{"formula": "Al(CH3)2F adsorbed on Rh(211)", "xc": "detailed balance with unit sticking on optB88-vdW//rev-vdW-DF2", "remark": "the same calculation in rev-vdW-DF2 missed its lab check on binding energies; some starts fell apart, so it may be short-lived", "log10(kd/s⁻¹) for desorption at 200 °C": -6.3, "log10(kd/s⁻¹) for desorption at 300 °C": -2.2, "log10(kd/s⁻¹) for desorption at 400 °C": 0.6}
{"formula": "Al(N(CH3)2)2(Me-AMD) adsorbed on the Al/Co-terminated CoAl(110) surface", "case": "Me-amd: N,N'-dimethylacetamidinate", "xc": "detailed balance with unit sticking on r2SCAN+rVV10//rev-vdW-DF2", "remark": "the same calculation in rev-vdW-DF2 missed its lab check on binding energies; the slab's lower magnetic state isn't used", "log10(kd/s⁻¹) for desorption at 200 °C": -3.3, "log10(kd/s⁻¹) for desorption at 300 °C": 1.2, "log10(kd/s⁻¹) for desorption at 400 °C": 4.3}
{"formula": "HCN adsorbed on Cu(111)", "xc": "detailed balance with unit sticking on rev-vdW-DF2", "remark": "this method missed its lab check on binding energies", "log10(kd/s⁻¹) for desorption at 200 °C": 11.5, "log10(kd/s⁻¹) for desorption at 300 °C": 12.1, "log10(kd/s⁻¹) for desorption at 400 °C": 12.4}
{"formula": "cyclo[CH2CH2CH2CHCH] adsorbed on Ir(111)", "xc": "detailed balance with unit sticking on rev-vdW-DF2", "remark": "this method missed its lab check on binding energies", "log10(kd/s⁻¹) for desorption at 200 °C": 2.0, "log10(kd/s⁻¹) for desorption at 300 °C": 4.8, "log10(kd/s⁻¹) for desorption at 400 °C": 6.7}
{"formula": "SiCl3F on Si-terminated MnP-type RhSi(011), axes b < a < c", "xc": "detailed balance with unit sticking on optB88-vdW//rev-vdW-DF2", "remark": "the same calculation in rev-vdW-DF2 missed its lab check on binding energies", "log10(kd/s⁻¹) for desorption at 200 °C": 11.0, "log10(kd/s⁻¹) for desorption at 300 °C": 11.7, "log10(kd/s⁻¹) for desorption at 400 °C": 12.3}
{"formula": "CH4 adsorbed on the Al/Ir-terminated IrAl(110) surface", "xc": "detailed balance with unit sticking on r2SCAN+rVV10//rev-vdW-DF2", "remark": "the same calculation in rev-vdW-DF2 missed its lab check on binding energies", "log10(kd/s⁻¹) for desorption at 200 °C": 11.4, "log10(kd/s⁻¹) for desorption at 300 °C": 11.5, "log10(kd/s⁻¹) for desorption at 400 °C": 11.5}
{"formula": "HCN adsorbed on the Si/Ti-terminated Ti5Si3(0001) surface", "xc": "detailed balance with unit sticking on r2SCAN+rVV10//rev-vdW-DF2", "remark": "the same calculation in rev-vdW-DF2 missed its lab check on binding energies; run without spin, with rev-vdW-DF2's change with spin added; the program warned about an electronic state", "log10(kd/s⁻¹) for desorption at 200 °C": -29.2, "log10(kd/s⁻¹) for desorption at 300 °C": -21.1, "log10(kd/s⁻¹) for desorption at 400 °C": -15.4}
{"formula": "SiH3CH3/Mo(110) adsorption system", "xc": "detailed balance with unit sticking on rev-vdW-DF2", "remark": "this method missed its lab check on binding energies; some starts fell apart, so it may be short-lived", "log10(kd/s⁻¹) for desorption at 200 °C": -4.9, "log10(kd/s⁻¹) for desorption at 300 °C": -1.2, "log10(kd/s⁻¹) for desorption at 400 °C": 1.4}
{"formula": "AlFI2 adsorbed on Al/Ni-terminated NiAl(110)", "xc": "detailed balance with unit sticking on r2SCAN+rVV10//rev-vdW-DF2", "remark": "the same calculation in rev-vdW-DF2 missed its lab check on binding energies; a bond is so stretched that an adsorbate may be little more than its pieces; some starts fell apart, so it may be short-lived", "log10(kd/s⁻¹) for desorption at 200 °C": -8.7, "log10(kd/s⁻¹) for desorption at 300 °C": -4.2, "log10(kd/s⁻¹) for desorption at 400 °C": -1.0}
{"formula": "surface-bound SiBr2 on (10-11)-oriented hexagonal MoSi2 with silicon termination", "xc": "detailed balance with unit sticking on r2SCAN+rVV10//rev-vdW-DF2", "remark": "the same calculation in rev-vdW-DF2 missed its lab check on binding energies; some starts fell apart, so it may be short-lived", "log10(kd/s⁻¹) for desorption at 200 °C": -11.5, "log10(kd/s⁻¹) for desorption at 300 °C": -6.6, "log10(kd/s⁻¹) for desorption at 400 °C": -3.1}
{"formula": "HBr on the Si/Ti-terminated C54 TiSi2(131) surface (a < b < c setting)", "xc": "detailed balance with unit sticking on r2SCAN+rVV10//rev-vdW-DF2", "remark": "the same calculation in rev-vdW-DF2 missed its lab check on binding energies; some starts fell apart, so it may be short-lived", "log10(kd/s⁻¹) for desorption at 200 °C": 12.6, "log10(kd/s⁻¹) for desorption at 300 °C": 12.9, "log10(kd/s⁻¹) for desorption at 400 °C": 13.0}
{"formula": "CH3C(CH2)CH3 adsorbed on Mo/N-terminated β-Mo2N(001)", "xc": "detailed balance with unit sticking on optB88-vdW//rev-vdW-DF2", "remark": "the same calculation in rev-vdW-DF2 missed its lab check on binding energies", "log10(kd/s⁻¹) for desorption at 200 °C": 2.4, "log10(kd/s⁻¹) for desorption at 300 °C": 5.0, "log10(kd/s⁻¹) for desorption at 400 °C": 6.8}
{"formula": "cyclo[CH(CH3)CH2CH2CH2CH2] adsorbed on Si-terminated ZrSi2(021) (axes c < a < b)", "xc": "detailed balance with unit sticking on rev-vdW-DF2", "remark": "this method missed its lab check on binding energies", "log10(kd/s⁻¹) for desorption at 200 °C": 11.5, "log10(kd/s⁻¹) for desorption at 300 °C": 12.3, "log10(kd/s⁻¹) for desorption at 400 °C": 12.9}
{"formula": "atomic Br adsorbed on Al-terminated Al3Ta(110)", "xc": "detailed balance with unit sticking on rev-vdW-DF2", "remark": "this method missed its lab check on binding energies", "log10(kd/s⁻¹) for desorption at 200 °C": -22.1, "log10(kd/s⁻¹) for desorption at 300 °C": -15.9, "log10(kd/s⁻¹) for desorption at 400 °C": -11.5}
{"formula": "CH3 adsorbed on the Hf/N-terminated HfN(100) surface", "xc": "detailed balance with unit sticking on r2SCAN+rVV10//rev-vdW-DF2", "remark": "the same calculation in rev-vdW-DF2 missed its lab check on binding energies; the program warned about an electronic state", "log10(kd/s⁻¹) for desorption at 200 °C": -11.0, "log10(kd/s⁻¹) for desorption at 300 °C": -6.5, "log10(kd/s⁻¹) for desorption at 400 °C": -3.3}
{"formula": "WF5 adsorbed on W(110)", "xc": "detailed balance with unit sticking on r2SCAN+rVV10//rev-vdW-DF2", "remark": "the same calculation in rev-vdW-DF2 missed its lab check on binding energies", "log10(kd/s⁻¹) for desorption at 200 °C": -26.4, "log10(kd/s⁻¹) for desorption at 300 °C": -18.5, "log10(kd/s⁻¹) for desorption at 400 °C": -12.9}
{"formula": "CH3NCH2(ads) on the mixed Ni–Si termination of NiSi(010) (unit cell edges b < a < c)", "xc": "detailed balance with unit sticking on optB88-vdW//rev-vdW-DF2", "remark": "the same calculation in rev-vdW-DF2 missed its lab check on binding energies", "log10(kd/s⁻¹) for desorption at 200 °C": -6.7, "log10(kd/s⁻¹) for desorption at 300 °C": -2.4, "log10(kd/s⁻¹) for desorption at 400 °C": 0.6}
{"formula": "Ru(CO)4/Ru(0001) adsorption system", "xc": "detailed balance with unit sticking on optB88-vdW//rev-vdW-DF2", "remark": "the same calculation in rev-vdW-DF2 missed its lab check on binding energies; some starts fell apart, so it may be short-lived", "log10(kd/s⁻¹) for desorption at 200 °C": -22.1, "log10(kd/s⁻¹) for desorption at 300 °C": -14.8, "log10(kd/s⁻¹) for desorption at 400 °C": -9.8}
{"formula": "AlH2I adsorbed on Al/Rh-terminated RhAl(110)", "xc": "detailed balance with unit sticking on optB88-vdW//rev-vdW-DF2", "remark": "the same calculation in rev-vdW-DF2 missed its lab check on binding energies; a bond is so stretched that an adsorbate may be little more than its pieces; some starts fell apart, so it may be short-lived", "log10(kd/s⁻¹) for desorption at 200 °C": -15.3, "log10(kd/s⁻¹) for desorption at 300 °C": -9.8, "log10(kd/s⁻¹) for desorption at 400 °C": -6.0}
{"formula": "BH2OCH(CH2N(CH3)2)(CH3) adsorbed on Ni(111)", "xc": "detailed balance with unit sticking on rev-vdW-DF2", "remark": "this method missed its lab check on binding energies", "log10(kd/s⁻¹) for desorption at 200 °C": -0.9, "log10(kd/s⁻¹) for desorption at 300 °C": 2.4, "log10(kd/s⁻¹) for desorption at 400 °C": 4.6}
{"formula": "Si3H8 surface species on a CoSi2(111) slab with silicon termination", "xc": "detailed balance with unit sticking on r2SCAN+rVV10//rev-vdW-DF2", "remark": "the same calculation in rev-vdW-DF2 missed its lab check on binding energies; an adsorbed state has a lower form, perhaps behind a barrier", "log10(kd/s⁻¹) for desorption at 200 °C": 11.8, "log10(kd/s⁻¹) for desorption at 300 °C": 12.6, "log10(kd/s⁻¹) for desorption at 400 °C": 13.0}
{"formula": "AlCl adsorbed on Al-terminated RuAl(100)", "xc": "detailed balance with unit sticking on RPBE//rev-vdW-DF2", "remark": "the same calculation in rev-vdW-DF2 missed its lab check on binding energies", "log10(kd/s⁻¹) for desorption at 200 °C": 4.9, "log10(kd/s⁻¹) for desorption at 300 °C": 6.7, "log10(kd/s⁻¹) for desorption at 400 °C": 8.0}
{"formula": "TaCl3 surface species on a TaSi2(10-12) slab with silicon termination", "xc": "detailed balance with unit sticking on rev-vdW-DF2", "remark": "this method missed its lab check on binding energies; the surface itself rearranges", "log10(kd/s⁻¹) for desorption at 200 °C": -27.3, "log10(kd/s⁻¹) for desorption at 300 °C": -19.5, "log10(kd/s⁻¹) for desorption at 400 °C": -14.0}
{"formula": "MoOCl3 adsorbed on Si-terminated Mo3Si(110)", "xc": "detailed balance with unit sticking on optB88-vdW//rev-vdW-DF2", "remark": "the same calculation in rev-vdW-DF2 missed its lab check on binding energies", "log10(kd/s⁻¹) for desorption at 200 °C": -13.2, "log10(kd/s⁻¹) for desorption at 300 °C": -7.4, "log10(kd/s⁻¹) for desorption at 400 °C": -3.4}
{"formula": "SiF4 adsorbed on Si-terminated tetragonal WSi2(112)", "xc": "detailed balance with unit sticking on rev-vdW-DF2", "remark": "this method missed its lab check on binding energies", "log10(kd/s⁻¹) for desorption at 200 °C": 13.1, "log10(kd/s⁻¹) for desorption at 300 °C": 13.2, "log10(kd/s⁻¹) for desorption at 400 °C": 13.4}
{"formula": "SiHI3 surface species on a NbSi2(10-12) slab with silicon termination", "xc": "detailed balance with unit sticking on optB88-vdW//rev-vdW-DF2", "remark": "the same calculation in rev-vdW-DF2 missed its lab check on binding energies; an adsorbate has partly split; some starts fell apart, so it may be short-lived", "log10(kd/s⁻¹) for desorption at 200 °C": 0.9, "log10(kd/s⁻¹) for desorption at 300 °C": 3.6, "log10(kd/s⁻¹) for desorption at 400 °C": 5.6}
{"formula": "adsorbed PF3 on the Ni-terminated (100) surface of δ-Ni2Si (axis convention b < a < c)", "xc": "detailed balance with unit sticking on RPBE//rev-vdW-DF2", "remark": "the same calculation in rev-vdW-DF2 missed its lab check on binding energies", "log10(kd/s⁻¹) for desorption at 200 °C": 5.0, "log10(kd/s⁻¹) for desorption at 300 °C": 7.0, "log10(kd/s⁻¹) for desorption at 400 °C": 8.3}
{"formula": "AlH2(N(CH3)2) adsorbed on Al-terminated θ-CuAl2(001)", "xc": "detailed balance with unit sticking on r2SCAN+rVV10//rev-vdW-DF2", "remark": "the same calculation in rev-vdW-DF2 missed its lab check on binding energies; some starts fell apart, so it may be short-lived", "log10(kd/s⁻¹) for desorption at 200 °C": -8.4, "log10(kd/s⁻¹) for desorption at 300 °C": -3.8, "log10(kd/s⁻¹) for desorption at 400 °C": -0.6}
{"formula": "Si-terminated HfSi(210) slab with Si2H6 adsorbed (bulk axes b < c < a)", "xc": "detailed balance with unit sticking on RPBE//rev-vdW-DF2", "remark": "the same calculation in rev-vdW-DF2 missed its lab check on binding energies", "log10(kd/s⁻¹) for desorption at 200 °C": 10.7, "log10(kd/s⁻¹) for desorption at 300 °C": 11.9, "log10(kd/s⁻¹) for desorption at 400 °C": 12.7}
{"formula": "TiBr3 surface species on an Al3Ti(110) slab with aluminum termination", "xc": "detailed balance with unit sticking on rev-vdW-DF2", "remark": "this method missed its lab check on binding energies; the program warned about an electronic state", "log10(kd/s⁻¹) for desorption at 200 °C": -10.7, "log10(kd/s⁻¹) for desorption at 300 °C": -5.8, "log10(kd/s⁻¹) for desorption at 400 °C": -2.3}
{"formula": "HMe-amd adsorbed on Ru/Si-terminated CsCl-type RuSi(110)", "case": "HMe-amd: N,N'-dimethylacetamidine", "xc": "detailed balance with unit sticking on r2SCAN+rVV10//rev-vdW-DF2", "remark": "the same calculation in rev-vdW-DF2 missed its lab check on binding energies", "log10(kd/s⁻¹) for desorption at 200 °C": 3.1, "log10(kd/s⁻¹) for desorption at 300 °C": 5.7, "log10(kd/s⁻¹) for desorption at 400 °C": 7.5}
{"formula": "C6H6/Co(0001) adsorption system", "xc": "detailed balance with unit sticking on r2SCAN+rVV10//rev-vdW-DF2", "remark": "the same calculation in rev-vdW-DF2 missed its lab check on binding energies", "log10(kd/s⁻¹) for desorption at 200 °C": -1.0, "log10(kd/s⁻¹) for desorption at 300 °C": 1.9, "log10(kd/s⁻¹) for desorption at 400 °C": 4.0}